Calculated properties

non-crystalline In-Zn oxide of metal composition In:Zn = 1:5, O atom (neighbours Zn at 1.88 Å (which has 4 O), Zn at 1.93 Å (4 O), In at 2.07 Å (5 O); 3.32 Å from the defect) at an O vacancy (charge 0; the missing O was bonded to 3 In; nearest metals In at 1.8 Å, In at 1.9 Å, In at 2.3 Å, Zn at 3.1 Å and Zn at 3.2 Å), smeared by 1 eV, energy axis anchored to the peak position measured for ZnO / LAK with a full core hole on r²SCAN geometries (remark: such values missed their lab check; a learned potential made the glass) / energy position of peak 5 of 5 in the O K-edge X-ray absorption near-edge structure: 546.8 eV
amorphous 4:1:1 indium-gallium-zinc oxide, O atom (neighbours Ga at 1.90 Å (which has 5 O), Zn at 2.05 Å (4 O), Zn at 2.06 Å (4 O), In at 2.16 Å (7 O)), melt-quench model no. 6, without defects, 1 eV smearing, energy calibration from the experimental ZnO peak position / LAK with a full core hole on r²SCAN geometries (remark: such values missed their lab check; a learned potential made the glass) / energy position of peak 5 of 5 in the O K-edge X-ray absorption near-edge structure: 544.7 eV
non-crystalline Ga-Zn oxide of metal composition Ga:Zn = 1:2, O atom (neighbours Ga at 1.83 Å (which has 4 O), Zn at 1.90 Å (3 O), Zn at 2.01 Å (4 O); 2.82 Å from the defect) at an O vacancy (charge 0; the missing O was bonded to 1 Ga and 3 Zn; nearest metals Zn at 1.5 Å, Ga at 1.7 Å, Zn at 2.0 Å, Zn at 3.1 Å and Zn at 3.2 Å), smeared by 1 eV, energy axis anchored to the peak position measured for ZnO / r²SCAN with a full core hole (remark: such values missed their lab check; a learned potential made the glass) / energy position of peak 5 of 5 in the O K-edge X-ray absorption near-edge structure: 545.6 eV
amorphous 1:3:2 indium-gallium-zinc oxide, O atom (neighbours Ga at 1.92 Å (which has 4 O), Ga at 1.97 Å (4 O), In at 2.18 Å (5 O); 2.51 Å from the defect) at an O vacancy (charge +2; the missing O was bonded to 1 In and 2 Ga; nearest metals Ga at 2.3 Å, In at 2.3 Å, Ga at 2.8 Å, Ga at 3.2 Å and Ga at 3.2 Å), smeared by 1 eV, energy axis anchored to the peak position measured for ZnO / r²SCAN with a full core hole (remark: such values missed their lab check; a learned potential made the glass) / energy position of peak 5 of 5 in the O K-edge X-ray absorption near-edge structure: 542.4 eV